1. Li4YOsO6 (#5): DFT (r2SCAN) electrons per atom (filled shells, Y 4d) 1.3, band centre from the valence band top (filled shells, Y 4d) -3.99 eV, electrons per atom (filled shells, Os 5d) 5.3, band centre from the valence band top (filled shells, Os 5d) -4.29 eV, electrons per atom (filled shells, O 2p) 5.1, band centre from the valence band top (filled shells, O 2p) -3.30 eV
2. Cs2LiTiF6 (#12): r2SCAN+U electrons per atom (filled shells, Cs 5p) 6.0, band centre from the valence band top (filled shells, Cs 5p) -8.68 eV, electrons per atom (filled shells, Ti 3d) 2.0, band centre from the valence band top (filled shells, Ti 3d) -3.77 eV, electrons per atom (filled shells, F 2p) 5.7, band centre from the valence band top (filled shells, F 2p) -5.52 eV
3. Ba5Sb3O (#140): r2SCAN+rVV10 electrons per atom (filled shells, O 2p) 5.3, band centre from the valence band top (filled shells, O 2p) -3.09 eV
4. Rb2PuI4Cl2 (#12): r2SCAN+U electrons per atom (filled shells, Rb 4p) 6.0, band centre from the valence band top (filled shells, Rb 4p) -10.07 eV, electrons per atom (filled shells, Pu 6d) 2.4, electrons per atom (filled shells, Pu 5f) 5.0, band centre from the valence band top (filled shells, Pu 5f) -2.03 eV, electrons per atom (filled shells, I 5p) 5.3
5. CaIn6Sn (#123): DFT (r2SCAN) electrons per atom (filled shells, In 5s) 1.4, band centre from the Fermi level (filled shells, In 5s) -4.69 eV, electrons per atom (filled shells, In 5p) 1.9, band centre from the Fermi level (filled shells, In 5p) -3.19 eV, electrons per atom (filled shells, Sn 5s) 1.6, band centre from the Fermi level (filled shells, Sn 5s) -6.42 eV
6. Sc6CuGa5 (#65): DFT (r2SCAN) electrons per atom (filled shells, Sc 3d) 1.9, band centre from the Fermi level (filled shells, Sc 3d) -1.90 eV, electrons per atom (filled shells, Cu 3d) 9.7, band centre from the Fermi level (filled shells, Cu 3d) -3.12 eV, electrons per atom (filled shells, Ga 4s) 1.2, band centre from the Fermi level (filled shells, Ga 4s) -6.69 eV
7. NaCeVO5 (C2/c): DFT (r2SCAN) electrons per atom (filled shells, Ce 5d) 1.4, band centre from the valence band top (filled shells, Ce 5d) -2.63 eV, electrons per atom (filled shells, Ce 4f) 0.9, band centre from the valence band top (filled shells, Ce 4f) -1.12 eV, electrons per atom (filled shells, V 3d) 2.9, band centre from the valence band top (filled shells, V 3d) -3.19 eV
8. Pd3Zn3Si (R-3m): DFT (r2SCAN) electrons per atom (filled shells, Pd 4d) 9.5, band centre from the Fermi level (filled shells, Pd 4d) -3.87 eV, electrons per atom (filled shells, Zn 3d) 10, band centre from the Fermi level (filled shells, Zn 3d) -7.69 eV, electrons per atom (filled shells, Si 3p) 3.1, band centre from the Fermi level (filled shells, Si 3p) -4.00 eV
9. TaSbF10 (#2): r2SCAN+rVV10 electrons per atom (filled shells, Ta 5d) 2.0, band centre from the valence band top (filled shells, Ta 5d) -3.12 eV, electrons per atom (filled shells, Sb 5s) 0.6, band centre from the valence band top (filled shells, Sb 5s) -6.95 eV, electrons per atom (filled shells, Sb 5p) 0.8, band centre from the valence band top (filled shells, Sb 5p) -3.52 eV
10. orthorhombic perovskite LaTmO3: DFT (r2SCAN) electrons per atom (filled shells, La 5d) 1.2, band centre from the valence band top (filled shells, La 5d) -1.84 eV, electrons per atom (filled shells, La 4f) 0.2, band centre from the valence band top (filled shells, La 4f) -1.04 eV, electrons per atom (filled shells, Tm 5d) 1.2, band centre from the valence band top (filled shells, Tm 5d) -1.95 eV
11. Li3VO4 (#31): DFT (r2SCAN) electrons per atom (filled shells, V 3d) 2.9, band centre from the valence band top (filled shells, V 3d) -2.63 eV, electrons per atom (filled shells, O 2p) 5.0, band centre from the valence band top (filled shells, O 2p) -1.50 eV
12. Ga2VI8 (C2/m): r2SCAN+U+rVV10 electrons per atom (filled shells, Ga 4s) 1.1, band centre from the valence band top (filled shells, Ga 4s) -7.30 eV, electrons per atom (filled shells, Ga 4p) 1.8, electrons per atom (filled shells, V 3d) 3.7, band centre from the valence band top (filled shells, V 3d) -0.81 eV, electrons per atom (filled shells, I 5p) 5.2
13. Ce3Cd2As6 (#2): DFT (r2SCAN) electrons per atom (filled shells, Ce 5d) 2.1, electrons per atom (filled shells, Ce 4f) 1.2, band centre from the Fermi level (filled shells, Ce 4f) -0.35 eV, electrons per atom (filled shells, Cd 4d) 10, band centre from the Fermi level (filled shells, Cd 4d) -9.34 eV, electrons per atom (filled shells, As 4s) 1.6
14. Y4Ge5Si2 (P2/m): DFT (r2SCAN) electrons per atom (filled shells, Y 4d) 2.2, band centre from the Fermi level (filled shells, Y 4d) -2.79 eV, electrons per atom (filled shells, Ge 4s) 1.4, band centre from the Fermi level (filled shells, Ge 4s) -8.68 eV, electrons per atom (filled shells, Ge 4p) 2.8, band centre from the Fermi level (filled shells, Ge 4p) -3.36 eV
15. La2RhSn8 (#123): DFT (r2SCAN) electrons per atom (filled shells, La 5d) 2.4, band centre from the Fermi level (filled shells, La 5d) -3.18 eV, electrons per atom (filled shells, La 4f) 0.3, band centre from the Fermi level (filled shells, La 4f) -1.31 eV, electrons per atom (filled shells, Rh 4d) 8.5, band centre from the Fermi level (filled shells, Rh 4d) -2.98 eV
16. NdCo4B (#191): DFT (r2SCAN) electrons per atom (filled shells, Nd 5d) 2.5, band centre from the Fermi level (filled shells, Nd 5d) -2.87 eV, electrons per atom (filled shells, Co 3d) 7.8, band centre from the Fermi level (filled shells, Co 3d) -2.38 eV, electrons per atom (filled shells, B 2p) 2.7, band centre from the Fermi level (filled shells, B 2p) -4.00 eV
17. LaYZnGa (#216): DFT (r2SCAN) electrons per atom (filled shells, Zn 3d) 9.9, band centre from the Fermi level (filled shells, Zn 3d) -7.26 eV, electrons per atom (filled shells, Ga 4s) 1.2, band centre from the Fermi level (filled shells, Ga 4s) -5.95 eV, electrons per atom (filled shells, Ga 4p) 2.4, band centre from the Fermi level (filled shells, Ga 4p) -1.46 eV
18. Cs2SrHgCl6 (Fm-3m): r2SCAN+rVV10 electrons per atom (filled shells, Cs 5p) 6.0, band centre from the valence band top (filled shells, Cs 5p) -6.29 eV, electrons per atom (filled shells, Hg 5d) 10, band centre from the valence band top (filled shells, Hg 5d) -4.93 eV, electrons per atom (filled shells, Cl 3p) 5.7, band centre from the valence band top (filled shells, Cl 3p) -1.19 eV
19. Ni3ZnB2 (#12): DFT (r2SCAN) electrons per atom (filled shells, Ni 3d) 8.8, band centre from the Fermi level (filled shells, Ni 3d) -2.59 eV, electrons per atom (filled shells, Zn 3d) 10, band centre from the Fermi level (filled shells, Zn 3d) -7.65 eV, electrons per atom (filled shells, B 2p) 2.8, band centre from the Fermi level (filled shells, B 2p) -5.61 eV
20. YMg4Au2 (#136): DFT (r2SCAN) electrons per atom (filled shells, Y 4d) 2.3, band centre from the Fermi level (filled shells, Y 4d) -2.04 eV, electrons per atom (filled shells, Au 5d) 9.8, band centre from the Fermi level (filled shells, Au 5d) -5.20 eV
21. EuZrSe3 (#62): DFT (r2SCAN) electrons per atom (filled shells, Eu 5d) 1.4, electrons per atom (filled shells, Eu 4f) 6.9, band centre from the Fermi level (filled shells, Eu 4f) -0.17 eV, electrons per atom (filled shells, Zr 4d) 2.6, electrons per atom (filled shells, Se 4p) 4.6, band centre from the Fermi level (filled shells, Se 4p) -3.30 eV
22. CaBiFeO5 (#14): r2SCAN+U electrons per atom (filled shells, O 2p) 5.1, band centre from the valence band top (filled shells, O 2p) -2.29 eV
23. KCeSiS4 (#4): r2SCAN+rVV10 electrons per atom (filled shells, K 3p) 6.0, band centre from the valence band top (filled shells, K 3p) -14.20 eV, electrons per atom (filled shells, Ce 5d) 1.7, electrons per atom (filled shells, Ce 4f) 1.2, band centre from the valence band top (filled shells, Ce 4f) -0.30 eV, electrons per atom (filled shells, Si 3p) 2.2
24. Ca2RhPd3As4 (#115): DFT (r2SCAN) electrons per atom (filled shells, Rh 4d) 8.4, band centre from the Fermi level (filled shells, Rh 4d) -2.62 eV, electrons per atom (filled shells, Pd 4d) 9.3, band centre from the Fermi level (filled shells, Pd 4d) -3.70 eV, electrons per atom (filled shells, As 4s) 1.7, band centre from the Fermi level (filled shells, As 4s) -11.53 eV
25. Y4Ni4Bi3Sb5 (P-4m2): DFT (r2SCAN) electrons per atom (filled shells, Y 4d) 2.2, band centre from the Fermi level (filled shells, Y 4d) -2.64 eV, electrons per atom (filled shells, Ni 3d) 9.0, band centre from the Fermi level (filled shells, Ni 3d) -1.79 eV, electrons per atom (filled shells, Bi 6s) 1.8, band centre from the Fermi level (filled shells, Bi 6s) -11.07 eV
26. La2Al2I (P63/mmc): r2SCAN+rVV10 electrons per atom (filled shells, I 5p) 5.1, band centre from the Fermi level (filled shells, I 5p) -5.25 eV
27. Si2H2S3 (P-421c): r2SCAN+rVV10 electrons per atom (filled shells, Si 3p) 2.3, electrons per atom (filled shells, H 1s) 1.0, band centre from the valence band top (filled shells, H 1s) -3.85 eV, electrons per atom (filled shells, S 3p) 4.6, band centre from the valence band top (filled shells, S 3p) -2.16 eV
28. Ni2Cu3Zn2 (#2): DFT (r2SCAN) electrons per atom (filled shells, Ni 3d) 9.0, band centre from the Fermi level (filled shells, Ni 3d) -1.59 eV, electrons per atom (filled shells, Cu 3d) 9.8, band centre from the Fermi level (filled shells, Cu 3d) -3.24 eV, electrons per atom (filled shells, Zn 3d) 10, band centre from the Fermi level (filled shells, Zn 3d) -7.67 eV
29. NaCuI2Br6 (#2): r2SCAN+rVV10 electrons per atom (filled shells, Cu 3d) 9.4, band centre from the valence band top (filled shells, Cu 3d) -2.88 eV, electrons per atom (filled shells, I 5p) 4.8, band centre from the valence band top (filled shells, I 5p) -1.97 eV, electrons per atom (filled shells, Br 4p) 5.3, band centre from the valence band top (filled shells, Br 4p) -2.16 eV
30. Ca3UZr2N6 (C2/m): DFT (r2SCAN) electrons per atom (filled shells, N 2p) 4.3, band centre from the Fermi level (filled shells, N 2p) -3.86 eV
31. LuAg5F8 (I-4): DFT (r2SCAN) electrons per atom (filled shells, Ag 4d) 9.9, band centre from the valence band top (filled shells, Ag 4d) -1.30 eV, electrons per atom (filled shells, Lu 5d) 1.0, band centre from the valence band top (filled shells, Lu 5d) -4.69 eV, electrons per atom (filled shells, Lu 4f) 14, band centre from the valence band top (filled shells, Lu 4f) -2.13 eV
32. CaTiAs (#129): DFT (r2SCAN) electrons per atom (filled shells, Ti 3d) 3.1, band centre from the Fermi level (filled shells, Ti 3d) -1.32 eV, electrons per atom (filled shells, As 4s) 1.7, band centre from the Fermi level (filled shells, As 4s) -11.45 eV, electrons per atom (filled shells, As 4p) 4.5, band centre from the Fermi level (filled shells, As 4p) -3.47 eV